Task: estimate the MACE-MPA-0+D3(BJ) (machine-learned potential) result for Zr2Sn3S10 (P-3m1).
Answer: cell volume per atom 21.9 Å³/atom

Task: estimate the vdW-DF2 result for K4ZnSb2 (R-3m) (+2% biaxial strain in the (10-10) plane).
Answer: cell volume per atom 46.4 Å³/atom

Task: estimate the GW (G0W0@r²SCAN) result for InY5N6 (P2/m, No. 10) (+2.4% equibiaxial strain in (010), other strain components zero).
Answer: calculated minimum vertical band gap 1.307 eV

Q: What does PBEsol give for HgCaBaSb2 (Cmc2_1, No. 36) (remark: without LO-TO splitting)?
A: The highest phonon wavenumber at q = 0 (without LO–TO splitting) is 214 cm^-1.